{"formula": "H2* on Si-terminated tetragonal MoSi2(112) with F* preadsorbed at 16.9 nm⁻²", "case": "A = 1.24 nm²", "xc": "rev-vdW-DF2", "remark": "the surface itself rearranges; may include a further rebuilding of the surface", "net QTAIM charge on the adsorbate [e]": 0.01, "ΔWF on adsorption [eV]": -0.02, "maximum harmonic vibrational wavenumber of the adsorbate [cm^-1]": 4282}
{"formula": "Zr(NEtMe)4 adsorbed on a free monolayer of WSe2", "case": "molecular adsorption, coverage 0.66 nm⁻²", "xc": "r2SCAN+rVV10", "net atoms-in-molecules (Bader) charge on the adsorbate [e]": 0.00, "change in vacuum level on adsorption [eV]": -0.17}
{"formula": "NH/α-cristobalite SiO2(101), surface groups: 2.4 OSiMe3 nm⁻² + 2.4 OH nm⁻²", "case": "molecular adsorption, coverage 0.61 nm⁻²", "xc": "r2SCAN+rVV10", "remark": "one of several forms of this termination; at best metastable, as a reacted form is lower in r2SCAN+rVV10", "net atoms-in-molecules (Bader) charge on the adsorbate [e]": 0.01, "change in vacuum level on adsorption [eV]": -0.04, "absolute Hirshfeld spin moment of the adsorbate [μ_B]": 1.89}
{"formula": "Ru(0001) with adsorbed BH2", "xc": "rev-vdW-DF2", "net QTAIM charge on the adsorbate [e]": -0.18, "ΔΦ upon adsorption (1 adsorbate per 1.02 nm²) [eV]": -0.11, "maximum harmonic vibrational wavenumber of the adsorbate [cm^-1]": 1872}